First-principles data

Formula  Symmetry  System  Method  Remark  Initial-state contribution to the Be 1s core-level shift relative to the perfect crystal [eV]  Screening contribution to the Be 1s binding-energy shift with respect to the pristine crystal [eV]
wurtzite beryllium oxide  P6_3mc  Li(Be) defect, charge -1, atom: Be with 4 O at 1.58 to 1.67 Å, 2.7 Å from the defect  r2SCAN ΔSCF  such values missed their lab check, which had only other elements; functionals differ on Be's initial-state shifts  -0.82  0.01